Calculated properties

An isolated Hf impurity in CN3Ti4 (No. 166) was studied in r²SCAN, where its dissolution energy of hafnium equals -1.86 eV, its heat of solution of hafnium at its solubility limit equals 0.40 eV and its change in supercell volume due to one Hf atom equals 5.2 Å^3.
Within r²SCAN, an isolated Hf impurity in N6Ta5 (No. 193) is found to have a dissolution energy of hafnium of -3.65 eV, a heat of solution of hafnium at its solubility limit of -0.64 eV and a change in supercell volume due to one Hf atom of 2.1 Å^3.
An isolated Hf impurity in Ta3W (No. 71) was studied in r²SCAN, where its dissolution energy of hafnium equals 0.39 eV, its heat of solution of hafnium at its solubility limit equals 0.41 eV, its change in supercell volume due to one Hf atom equals 3.1 Å^3 and its solute–vacancy binding energy of hafnium equals 0.24 eV.
An isolated Hf impurity in N8ScZr6 (No. 225) was studied in r²SCAN, where its dissolution energy of hafnium equals -3.56 eV, its heat of solution of hafnium at its solubility limit equals -0.48 eV and its change in supercell volume due to one Hf atom equals 2.3 Å^3.